DFT results

[r2SCAN meta-GGA] MgPd2Sb (1 1 0) surface in Fm-3m, d_slab = 11.4 Å: surface energy per unit area = 0.77 J/m^2
[r2SCAN+D3(BJ)-ATM] HfZrCN in P3m1, substitutional Cl impurity at the N site (site 1 of 3), substitution level 1/9: energy of substitution = 3.73 eV
[r2SCAN meta-GGA] Tl2MnSnBr6 in R-3: ΔEf = -1.11 eV atom⁻¹
[DFT (PBEsol)] BaPtAuBi2 in P21/m, (100) surface, 10.0 Å film: vacuum work function = 3.66 eV
[r2SCAN+SOC] MoAs2 in C2/m: electronic density of states near the Fermi level (within about 0.4 eV) = 0.362 states/eV per atom
[vdW-DF-C09] Ti6MoCo5 (0 1 0) surface in Cmmm, d_slab = 6.3 Å: theoretical band gap = 0.00 eV
[r2SCAN meta-GGA] BaNiAuP (1 0 1) surface in P4/nmm, d_slab = 11.0 Å: theoretical band gap = 0.00 eV
[DFT-LDA] Ta3WMn2 in P4/mmm, (101) surface, 11.7 Å film (remark: doubtful: the result may owe much to the strain of another method's geometry): total magnetic moment per atom = 0.28 μ_B/atom
[DFT (PBEsol)] CsVSe3 in C2221, neutral V interstitial, 40-atom cell (remark: doubtful: the moment doesn't fit the electron count, so bands are partly filled on this k-mesh): total spin moment per cell = 0.614 μ_B, max. atomic spin moment ms = 0.639 μ_B
[HSE06 hybrid DFT] B20 PtAl in P2_13, substitutional Si impurity at the Pt site, 12.5% Si substitution: electronic density of states near the Fermi level (within about 0.4 eV) = 0.210 states/eV per atom
[r2SCAN meta-GGA] CaYRhGa in Amm2: electronic density of states near the Fermi level (within about 0.2 eV) = 0.654 states/eV per atom, avg. Fermi velocity vF = 3.837 10⁵ m/s
[mBEEF] Ta2Ti2Cu3 in P3m1: ΔEf = -0.03 eV atom⁻¹
[HSE06 hybrid DFT] MnSbTe in P3m1: electronic density of states near the Fermi level (within about 0.2 eV) = 0.419 states/eV per atom, spin polarization near the Fermi level = -3.28 %, max. atomic spin moment ms = 3.890 μ_B
[r2SCAN meta-GGA] SrSnO2 in Pmmn (remark: doubtful): conduction-band effective mass = 0.68 m_0
[HSE06 hybrid DFT] Fr2MoOCl5 (1 0 0) surface in I4mm, d_slab = 3.6 Å: surface energy per unit area = 0.11 J/m^2
[HSE06 hybrid DFT] Zn3HgS3Te in Amm2: lattice parameter a = 4.047 Å, lattice parameter b = 8.108 Å, lattice constant c = 11.47 Å, mass density = 5.477 g/cm^3, average distance from each atom to its closest neighbor = 2.406 Å, mean Te–neighbor distance (4 nearest neighbors) = 2.611 Å
[PBEsol+DMFT] Fe3GeTe2 in P63/mmc, sheet, 2 layers: theoretical band gap = 0.00 eV
[DFT (PBEsol)] Au4Al (1 1 0) surface in I4/m, d_slab = 10.2 Å: theoretical band gap = 0.00 eV; vs experiment: bulk Au4Al (P213): band gap = 0 eV (a metal, no gap)
[r2SCAN meta-GGA] Sr2SbBr in I4_1/amd: direction-averaged hole mass mh (harmonic mean) = 0.472 m_0
[HSE06 hybrid DFT] Mg5In6Al (0 0 1) surface in Immm, d_slab = 20.4 Å: theoretical band gap = 0.00 eV
[MACE-MPA-0+D3(BJ) (machine-learned potential)] Ca3Ag3As2P in P-62m: bulk modulus K = 75 GPa
[PET-OMat-S (machine-learned potential)] CaAuInGa (1 0 0) surface in C2/m, d_slab = 15.6 Å: surface energy per unit area = 0.60 J/m^2
[DFT (PBEsol)] VRu3Si2 in P4/mmm (remark: doubtful): max. atomic spin moment ms = 0.147 μ_B
[PET-OMat-S (machine-learned potential)] L10 AuCu in P4/mmm, Hg substituting for Au, 1 in 16: energy of substitution = 0.59 eV
[PET-OMat-S (machine-learned potential)] ordered In0.5Ga0.5P0.75Sb0.25 in P1, neutral In on the P site (next to 1 Ga and 3 In), 32 atoms per supercell, pure elements as reference: energy of formation = 2.07 eV
[r2SCAN meta-GGA] BaGa2Ge2 in Cmcm: electronic density of states near the Fermi level (within about 0.4 eV) = 0.146 states/eV per atom
[SevenNet-0 (machine-learned potential)] Zr4GaSi in P4/mcc, (101) surface, 6.2 Å film: surface energy per unit area = 1.69 J/m^2
[PBEsol+DMFT] Fe3Al2Ge (10-10) surface in P6_3/mmc, d_slab = 8.4 Å: maximum dynamically screened moment of a d shell in the paramagnetic state = 2.038 μ_B, largest instantaneous d-electron local moment = 2.395 μ_B, mass enhancement m*/m = 3.821
[HSE06 hybrid DFT] RuPt4Pd in P4/mmm, neutral Pd-on-Ru antisite, 54-atom cell: electronic density of states near the Fermi level (within about 0.4 eV) = 0.956 states/eV per atom
[HSE06 hybrid DFT] pyrite PdN2 (remark: doubtful: it includes the strain energy of another functional's geometry): ΔEf = 0.63 eV atom⁻¹
[HSE06 hybrid DFT] A15 Ti3Ir in Pm-3n, Re substituting for Ti, 1 in 24: energy of substitution = -0.75 eV
[r2SCAN+D3(BJ)] GaS in R-3m, substitutional Be impurity at the S site, substitution level 1/14: energy of substitution = 4.64 eV